{"formula": "LiScPtSi", "sg": "F-43m", "case": "-1% biaxial strain in the (001) plane", "xc": "r2SCAN", "mass per unit volume [g cm⁻³]": 7.811, "average distance from each atom to its closest neighbor [Å]": 2.668, "smallest first-neighbour distance of silicon [Å]": 2.668, "maximum distance from Si to its first-shell neighbors [Å]": 2.668, "εzz (z normal to the (001) plane) [%]": 1.123}
{"formula": "barium calcium gallium oxide (Ba2CaGaO)", "sg": "P4/mmm, tetragonal", "xc": "r2SCAN", "mass per unit volume [g cm⁻³]": 4.596, "average distance from each atom to its closest neighbor [Å]": 2.769, "average nearest-neighbor distance around Ca (CN = 2) [Å]": 2.310, "average nearest-neighbor distance around Ba (CN = 2) [Å]": 2.798}